Simulation summary

HSE06 + one-dimensional multiphonon theory run on wurtzite gallium nitride, complex formed by the Ga vacancy and Mg at the Ga position, spin magnetic moments of 3 and 2 μB in charge states -1 and -2, respectively (remark: the spin is unsure; the pair isn't bound at some charges; the carrier moves to other atoms on the way, and a lower barrier may exist; other routes probably dominate; such values missed their lab check badly, and real capture can be far faster) finished: σp (direct multiphonon, 300 K, q = -2) = 3.8e-21 cm², σp (direct multiphonon, 150 K, q = -2) = 3.2e-21 cm², σp (direct multiphonon, 450 K, q = -2) = 8.4e-21 cm², direct multiphonon hole capture coefficient at room temperature for the defect in charge state -2 = 3.8e-14 cm³/s, apparent activation energy Eσ for hole capture at charge -2, from the cross-section near 300 K = 0.03 eV
HSE06 + one-dimensional multiphonon theory run on monoclinic gallium oxide, complex formed by the O vacancy and C at the O position, first O site 4-coordinate by Ga, mean 2.01 Å, second O site 3-coordinate by Ga, mean 1.87 Å, spin-only moments 1 μB (charge +3) and 0 μB (charge +2) (remark: one charge is never the lowest (negative U); the pair isn't bound at some charges; the host also self-traps holes; the repulsion is overstated; such values missed their lab check badly, and real capture can be far faster) finished: σp (direct multiphonon, 300 K, q = +2) = 3.9e-23 cm², σp (direct multiphonon, 450 K, q = +2) = 5.4e-22 cm², direct multiphonon hole capture coefficient at room temperature for the defect in charge state +2 = 2.4e-16 cm³/s, apparent activation energy Eσ for hole capture at charge +2, from the cross-section near 300 K = 0.18 eV
HSE06 + one-dimensional multiphonon theory run on m-zirconia, Cu at the Zr position, spin magnetic moments of 0 and 1 μB in charge states -1 and -2, respectively (remark: the spin is unsure; the host also self-traps holes; other routes probably dominate; such values missed their lab check badly, and real capture can be far faster) finished: σp (direct multiphonon, 300 K, q = -2) = 1.2e-15 cm², σp (direct multiphonon, 150 K, q = -2) = 2.1e-15 cm², σp (direct multiphonon, 450 K, q = -2) = 8.7e-16 cm², direct multiphonon hole capture coefficient at room temperature for the defect in charge state -2 = 7.7e-09 cm³/s, apparent activation energy Eσ for hole capture at charge -2, from the cross-section near 300 K = -0.02 eV
HSE06 + one-dimensional multiphonon theory run on c-silicon, complex formed by Cu in an interstitial position and Ge at a substitutional site, spin magnetic moments of 0 and 1 μB in charge states +1 and 0, respectively (remark: depends on the cell's size; from an extrapolated curve; other routes probably dominate; such values missed their lab check badly, and real capture can be far faster) finished: direct multiphonon electron capture cross-section at room temperature, charge state +1 = 6.4e-15 cm², direct multiphonon electron capture cross-section at 150 K, charge state +1 = 8.7e-15 cm², direct multiphonon electron capture cross-section at 450 K, charge state +1 = 6.1e-15 cm², direct multiphonon electron capture coefficient at room temperature for the defect in charge state +1 = 1.3e-07 cm³/s, Eσ for electron capture near 300 K, initial charge state q = +1 = -0.01 eV
DD-r2SCAN + one-dimensional multiphonon theory with HSE06 coupling run on tetragonal SrTiO3 (I4/mcm), Mo on Ti's site, net spin 1 μB at charge +1 and 2 μB at charge 0 (remark: the carrier changes its orbital on the way; depends on the cell's size; may include a distortion of the host itself; near or past the s-wave limit, so it only shows fast capture; such values missed their lab check badly, and real capture can be far faster) finished: direct multiphonon electron capture cross-section at room temperature, charge state +1 = 3.6e-14 cm²
r2SCAN + one-dimensional multiphonon theory with HSE06 coupling run on 2H-aluminum nitride, complex formed by the N vacancy and Si at the Al position, spin magnetic moments of 1 and 0 μB in charge states +1 and 0, respectively (remark: other routes probably dominate; depends on where the coupling is taken; such values missed their lab check badly, and real capture can be far faster) finished: direct multiphonon electron capture cross-section at room temperature, charge state +1 = 7.6e-18 cm²
HSE06 + one-dimensional multiphonon theory run on diamond-cubic germanium (Fd-3m), P-vacancy complex, spin magnetic moments of 1 and 0 μB in charge states -2 and -3, respectively (remark: less sure for a partly filled level; other routes probably dominate; such values missed their lab check badly, and real capture can be far faster) finished: direct multiphonon electron capture cross-section at room temperature, charge state -2 = 2.6e-17 cm², direct multiphonon electron capture cross-section at 150 K, charge state -2 = 2.7e-18 cm², direct multiphonon electron capture cross-section at 450 K, charge state -2 = 6e-17 cm², direct multiphonon electron capture coefficient at room temperature for the defect in charge state -2 = 6.5e-10 cm³/s, Eσ for electron capture near 300 K, initial charge state q = -2 = 0.07 eV
DD-r2SCAN + one-dimensional multiphonon theory with HSE06 coupling run on beta-Si3N4 (P63/m), O on N's site next to a vacancy of N, on the N site with 3 Si neighbours at a mean 1.73 Å and the N site with 3 Si neighbours at a mean 1.74 Å, net spin 0 μB at charge +2 and 1 μB at charge +1, in a metastable form at charge +2 (remark: one charge is never the lowest (negative U); the pair isn't bound at some charges; other routes probably dominate; depends on where the coupling is taken; such values missed their lab check badly, and real capture can be far faster) finished: σp (direct multiphonon, 300 K, q = +1) = 3.1e-22 cm²
HISS + one-dimensional multiphonon theory with HSE06 coupling run on α-alumina (R-3c), W in an interstitial position, spin magnetic moments of 1 and 0 μB in charge states +1 and 0, respectively (remark: other routes probably dominate; depends on where the coupling is taken; such values missed their lab check badly, and real capture can be far faster) finished: direct multiphonon electron capture cross-section at room temperature, charge state +1 = 5.1e-18 cm²
HSE06 + one-dimensional multiphonon theory run on InGaZnO4 (P2/m), Zn on Ga's site next to a vacancy of Ga, with its cations ordered, net spin 1 μB at charge -1 and 0 μB at charge -2 (remark: one charge is never the lowest (negative U); the spin is unsure; the pair isn't bound at some charges; one vibration describes it poorly; from an extrapolated curve; other routes probably dominate; such values missed their lab check badly, and real capture can be far faster) finished: σp (direct multiphonon, 300 K, q = -2) = 3.7e-15 cm², σp (direct multiphonon, 150 K, q = -2) = 1.9e-15 cm², σp (direct multiphonon, 450 K, q = -2) = 6.5e-15 cm², direct multiphonon hole capture coefficient at room temperature for the defect in charge state -2 = 3e-08 cm³/s, apparent activation energy Eσ for hole capture at charge -2, from the cross-section near 300 K = 0.04 eV
HSE06 + one-dimensional multiphonon theory run on monoclinic hafnium oxide, complex formed by N at the O position and N at the O position, first O site 3-coordinate by Hf, mean 2.08 Å, second O site 3-coordinate by Hf, mean 2.08 Å, spin-only moments 1 μB (charge +1) and 0 μB (charge 0) (remark: it has rearranged away from the named sites; one charge is never the lowest (negative U); the host also self-traps holes; from an extrapolated curve; depends on where the coupling is taken; such values missed their lab check badly, and real capture can be far faster) finished: σp (direct multiphonon, 300 K, q = 0) = 3.8e-19 cm², σp (direct multiphonon, 150 K, q = 0) = 4.3e-20 cm², σp (direct multiphonon, 450 K, q = 0) = 2.2e-18 cm², direct multiphonon hole capture coefficient at room temperature for the defect in charge state 0 = 2.5e-12 cm³/s, apparent activation energy Eσ for hole capture at charge 0, from the cross-section near 300 K = 0.11 eV
HSE06 + one-dimensional multiphonon theory run on anatase (titanium dioxide), Sc at the Ti position, spin magnetic moments of 1 and 0 μB in charge states 0 and -1, respectively (remark: the same atoms are lower as another defect; other routes probably dominate; such values missed their lab check badly, and real capture can be far faster) finished: direct multiphonon electron capture cross-section at room temperature, charge state 0 = 3.1e-23 cm², direct multiphonon electron capture cross-section at 150 K, charge state 0 = 8.2e-24 cm², direct multiphonon electron capture cross-section at 450 K, charge state 0 = 1.2e-22 cm², direct multiphonon electron capture coefficient at room temperature for the defect in charge state 0 = 3.9e-16 cm³/s, Eσ for electron capture near 300 K, initial charge state q = 0 = 0.08 eV
DD-r2SCAN + one-dimensional multiphonon theory with HSE06 coupling run on 4H-silicon carbide, complex formed by O in an interstitial position and the Si vacancy, cubic-like Si lattice site (k), N↑ − N↓ = 1 at charge -1 and 0 at charge -2 (moments in μB), local-minimum but not lowest-energy structure at charge -1 (remark: the same atoms are lower as another defect; such values missed their lab check badly, and real capture can be far faster) finished: direct multiphonon electron capture cross-section at room temperature, charge state -1 = 2.1e-17 cm²
HISS + one-dimensional multiphonon theory with HSE06 coupling run on cubic aluminum arsenide, Ge at the Al position, spin magnetic moments of 0 and 1 μB in charge states +1 and 0, respectively (remark: other routes probably dominate; such values missed their lab check badly, and real capture can be far faster) finished: direct multiphonon electron capture cross-section at room temperature, charge state +1 = 6.1e-19 cm²
HSE06 + one-dimensional multiphonon theory run on zincite (zinc oxide), As at the O position, spin magnetic moments of 1 and 0 μB in charge states +4 and +3, respectively (remark: it has rearranged away from the named sites; one charge is never the lowest (negative U); the same atoms are lower as another defect; an unsure charge correction; the repulsion is overstated; such values missed their lab check badly, and real capture can be far faster) finished: σp (direct multiphonon, 300 K, q = +3) = 9.2e-24 cm², σp (direct multiphonon, 450 K, q = +3) = 1.4e-22 cm², direct multiphonon hole capture coefficient at room temperature for the defect in charge state +3 = 8.3e-17 cm³/s, apparent activation energy Eσ for hole capture at charge +3, from the cross-section near 300 K = 0.19 eV
HSE06 + one-dimensional multiphonon theory run on zinc-blende GaAs (F-43m), O on As's site next to a vacancy of As, net spin 0 μB at charge 0 and 1 μB at charge -1 (remark: one charge is never the lowest (negative U); the same atoms are lower as another defect; such values missed their lab check badly, and real capture can be far faster) finished: direct multiphonon electron capture cross-section at room temperature, charge state 0 = 4.9e-16 cm², direct multiphonon electron capture cross-section at 150 K, charge state 0 = 3e-16 cm², direct multiphonon electron capture cross-section at 450 K, charge state 0 = 4.9e-16 cm², direct multiphonon electron capture coefficient at room temperature for the defect in charge state 0 = 2.3e-08 cm³/s, Eσ for electron capture near 300 K, initial charge state q = 0 = 0.01 eV